baddeleyite-type niobium oxynitride in No. 14, oxygen antisite on the nitrogen site, at the chemical potentials of the host's decomposition phases | r²SCAN with HSE06 band edges (remark: further charges may be stable) | formation energy with Fermi level at valence band top (charge +1): -2.44 eV | formation energy with Fermi level at valence band top (charge 0): 0.30 eV
orthorhombic BaSr2O3 in No. 71, lanthanum incorporated on the barium sublattice, under the most favorable growth conditions for the defect | r²SCAN with HSE06 band edges (remark: further charges may be stable) | formation energy with Fermi level at valence band top (charge +1): -3.39 eV | formation energy with Fermi level at valence band top (charge 0): 0.53 eV